DFT results

Co2 Ni1 Ru1 Si8 (space group P4/mmm, #123), under biaxial strain of +3% in the (001) plane
functional: HSE06
density of states within about 0.4 eV of the Fermi level: 0.301 states/eV per atom

La5ScRh2Zn4 (space group I4mm)
functional: HISS+SOC
density of states within about 0.4 eV of the Fermi level: 0.646 states/eV per atom

Al2 Co2 Pb1 Si1 (space group Imma, #74), lattice parameters set to Co2Al2SiGe values
functional: GAM
density of states within about 0.4 eV of the Fermi level: 0.468 states/eV per atom

Sc6AlGaSi4 (space group C2/m)
functional: PBEsol
density of states within about 0.4 eV of the Fermi level: 0.554 states/eV per atom
shear modulus (Hill average): 62.73 GPa
Young's modulus (Hill average): 155.0 GPa
highest zone-centre vibration of the computed cell: 394.5 cm⁻¹
energy of mixing from Sc3AlSi2 and Sc3GaSi2 in the Immm structure: 0.069 meV/atom
Poisson's ratio (Hill average): 0.236

TaNbWC3 (space group Fmm2)
functional: rev-vdW-DF2
density of states within about 0.4 eV of the Fermi level: 0.394 states/eV per atom

Ag1 Mg1 O6 S1 Se1 (space group Cm, #8)
functional: r2SCAN+D3(BJ)
density of states within about 0.4 eV of the Fermi level: 0.253 states/eV per atom

In1 Pd3 Sn2 (space group Cmmm, #65)
functional: PBEsol
density of states within about 0.4 eV of the Fermi level: 0.360 states/eV per atom
highest zone-centre vibration of the computed cell: 236.0 cm⁻¹

ZrMoS4 (space group Pmmn), +3.6% uniaxial strain along [100], other dimensions held
functional: r2SCAN+D3(BJ)
density of states within about 0.4 eV of the Fermi level: 0.565 states/eV per atom
energy relative to the unstrained cell: 13.28 meV/atom
uniaxial stress, positive in tension: 5.478 GPa

Ba1 Ni4 Si4 Sr3 (space group I4mm, #107), pressure: 4 GPa
functional: HSE06
density of states within about 0.4 eV of the Fermi level: 0.502 states/eV per atom

TaNbPt2S6Se2 (space group Cm), -4.5% biaxial strain in the (001) plane, other dimensions held
functional: rMS-RPBEl
density of states within about 0.4 eV of the Fermi level: 0.346 states/eV per atom

Ir3 Mn1 V2 (space group P4/mmm, #123)
functional: HSE06
density of states within about 0.4 eV of the Fermi level: 0.410 states/eV per atom
spin polarisation near the Fermi level: 86.36 %
largest spin moment on one atom: 4.255 μB

As4 B3 Ga3 Sb2 (space group P3m1, #156), lattice parameters set to Al3B3As4Sb2 values
functional: PBEsol
density of states within about 0.4 eV of the Fermi level: 0.143 states/eV per atom

Ge1 P1 Sb1 Zn1 (space group Cm, #8)
functional: SG4
density of states within about 0.4 eV of the Fermi level: 0.082 states/eV per atom

Cr1 Nb3 V2 (space group Cmmm, #65)
functional: r2SCAN
density of states within about 0.4 eV of the Fermi level: 1.330 states/eV per atom
highest zone-centre vibration of the computed cell: 265.6 cm⁻¹

Ir1 Mo1 Ni1 W1 (space group Fmmm, #69)
functional: HSE06
density of states within about 0.4 eV of the Fermi level: 0.477 states/eV per atom
shear modulus (Hill average): 147.1 GPa
Young's modulus (Hill average): 382.3 GPa
highest zone-centre vibration of the computed cell: 246.1 cm⁻¹
energy of mixing from Mo2IrNi and W2IrNi in the Pmmm structure: -4.667 meV/atom
Poisson's ratio (Hill average): 0.299

Ag1 Au1 Cu10 (space group C2/m, #12)
functional: LDA (VWN)
density of states within about 0.4 eV of the Fermi level: 0.305 states/eV per atom